Computed values

Crystal, Symmetry, System, Functional, Remark, Result, observed
FeAlO3, R-3, -, GGA-PBEsol, -, highest spin magnetic moment among all atomic sites 3.870 Bohr magnetons, -
CaZn2, P6/mmm, biaxially strained by +2% in the (0001) plane, GGA-PBE, doubtful, energy relative to the unstrained structure 3.396 meV atom⁻¹, -
Ti2PdZn, P4/mmm, biaxially strained by -3% in the (001) plane, AM05, -, volume per atom 14.9 Å^3/atom, -
Cs2PbZnBr6, P4/mmm, -, r²SCAN, -, electron effective mass m* 0.36 mₑ, -
beta-Ge3N4, -, -, GGA-PBE, doubtful: it includes the strain energy of another functional's geometry, ΔEf -0.03 eV/atom, "Ge3N4 (phase not stated): formation enthalpy -15.1 kcal/mol, or -0.0935 eV/atom (298 K)"
ZrAl2, Fd-3m, -, r²SCAN, -, volume per atom 17.6 Å^3/atom, -
TlKPb2I6, P4/mmm, at the lattice parameters of CsKPb2I6, GGA-PBEsol, -, mean nearest-neighbour distance 3.362 Å; mean Tl-site bond distance (CN = 12) 4.292 Å, -
InGa4Sb3As2, R3m, -, LDA, -, volume per atom 27.0 Å^3/atom, -
CdZnO2, P-4m2, at 4 GPa, GGA-PBEsol, -, volume per atom 13.4 Å^3/atom, -
GaBP2, P3m1, biaxially strained by +0.8% in the (0001) plane, GGA-PBEsol, -, volume per atom 15.8 Å^3/atom, -
RuBiO3, R-3, -, HSE06, -, highest spin magnetic moment among all atomic sites 0.681 Bohr magnetons, -
MoWSe4, -, two-dimensional crystal, r²SCAN, -, E_vac − E_CBM 3.87 eV, -
Ge2ZrSiN4, I-4, -, GGA-PBE, -, density of states within about 0.2 eV of the Fermi energy 0.154 states/eV per atom, -
Zn2SnGeO6, R3, +0.75% biaxial strain in the (0001) plane, GGA-PBE, doubtful, harmonic average of the effective mass of holes over crystal directions 2.657 mₑ, -
Sc3InN4, Cmmm, +1.2% biaxial strain in the (001) plane, HSE06, -, calculated band gap Eg 1.82 eV, -
LaSc2SbO6, R32, -, GGA-PBE, -, volume per atom 13.4 Å^3/atom, -
KEuHfWO6, F-43m, pressure: 6 GPa, GGA-PBEsol, -, volume per atom 12.5 Å^3/atom, -
LiBiCl4, -, two-dimensional crystal, GGA-PBEsol, -, E_vac − E_CBM 4.57 eV, -
MoSiC2, P63mc, "biaxially strained by +2% in the (0001) plane, cell otherwise fixed", GGA-PBE, -, energy relative to the unstrained structure 14.11 meV atom⁻¹; avg. in-plane stress (+ = tension) 9.305 GPa, -
NaLiH2, P4/mmm, -, PBE+D3(BJ), -, lowest zone-center optical phonon frequency (negative if imaginary) 132.6 1/cm, -
YVB4, Pbam, -, GGA-PBE, -, cell length a 6.006 Å; lattice parameter b 11.63 Å; lattice parameter c 3.444 Å, -
Cr2HfCN2, I4/mmm, -, SCAN, not the ground state, density of states within about 0.2 eV of the Fermi energy 0.141 states/eV per atom; spin polarisation of the electronic states near the Fermi level 24.32 %; highest spin magnetic moment among all atomic sites 2.715 Bohr magnetons, -
Mn6InGaC2, P4/mmm, -, MACE-MPA-0 (machine-learned potential), -, bulk modulus 155 GPa, -
Sr2ZrSnO6, P4/mcc, -, r²SCAN, -, electron effective mass m* 0.44 mₑ, -